{"compound": "monoclinic intermetallic BaSn2Bi", "space_group": "No. 8", "method": "HSE06 hybrid DFT", "calculated bandgap [eV]": 0.00}
{"compound": "monoclinic intermetallic Sr2Ni", "space_group": "No. 12", "method": "r²SCAN+rVV10", "plasma energy ħω_p [eV]": 1.87, "√⟨v_F²⟩ [×10⁵ m/s]": 3.06, "bulk resistivity × electron mean free path [×10⁻¹⁶ Ω m²]": 45.5, "ωp,min [eV]": 1.58, "plasma frequency along the direction where it is highest [eV]": 2.21, "resistivity–mean free path product along the best axis [×10⁻¹⁶ Ω m²]": 31.3}